crystal; space group; case; method; remark; effective mass of electrons [m0]
SrCaZr2O6; P4/mmm, No. 123; -; DFT-PBEsol; -; 0.49
MgSn5O6; P4mm, No. 99; (001)-plane biaxial strain: +0.75%; r2SCAN+D3(BJ); -; 0.37
Sc2LuAlO6; P-6m2, No. 187; pressure: 1.5 GPa; DFT (r2SCAN); -; 0.59
pyrite-type magnesium ditelluride; Pa-3, No. 205; -; WC; -; 0.41
Zn6SeTe5; Cm, No. 8; -; DFT-PBEsol; -; 0.09
Ba2ZrTiO6; P4mm, No. 99; (001)-plane biaxial strain: -1.2%; PBEsol+U; doubtful; 0.78
HfSnS4; P3m1; +0.75% shear strain between [1-100] and [11-20]; r2SCAN+D3(BJ); doubtful; 0.56
GeSi3O8; P2/m, No. 10; (001)-plane biaxial strain: +3%; DFT (LDA); -; 0.44
ScCu2InO4; C2/m, No. 12; -; DFT (r2SCAN); -; 0.52
PbTi2SnO6; P4/mmm, No. 123; -; DFT-PBE; doubtful; 0.68
Be5ZnO6; Cm, No. 8; -; DFT (LDA); -; 0.57
SnGe3SSe3; Pm, No. 6; pressure: 1 GPa; DFT (LDA); -; 0.20
Y3Sc2InN6; Cm, No. 8; -2.25% (010) biaxial strain, out-of-plane dimension fixed; DFT-PBEsol; -; 0.32
Al4P2AsSb; R3m, No. 160; -; DFT-PBEsol; doubtful: the gap is so narrow that the bands may be inverted; 0.33
BST 50/50 (BaSrTi2O6); Pm, No. 6; +2.4% (100) biaxial strain, out-of-plane dimension fixed; TPSS; -; 0.70
Ca2TiGeN4; I-4, No. 82; -; DFT-PBEsol; -; 1.02
zircon-type scandium(III) phosphate; I41/amd, No. 141; uniaxial strain ∥ [110]: +1.5%; DFT (r2SCAN); doubtful; 2.60
Ba3HfZrSnO9; Amm2; -; DFT-PBE; -; 0.56
Ba3HfZr2O9; P4/mmm; -; DFT (LDA); -; 0.47
phosphorus(III) chloride (PCl3); R-3, No. 148; pressure: 1 GPa; DFT (LDA); doubtful: it relaxed to a cell whose proportions differ from the given one's by over 8%; 1.45
AlB3N4; P3m1, No. 156; -; DFT-PBE; -; 0.74
Hf2SnSiO8; I-4m2, No. 119; -; DFT-PBE; -; 0.55
LiFeHf2O6; Amm2, No. 38; -; DFT-PBEsol; "not the ground state; doubtful"; 3.62
Ge2SSe; P21/m, No. 11; strained +1.5% in shear between [100] and [010]; rev-vdW-DF2; doubtful; 0.25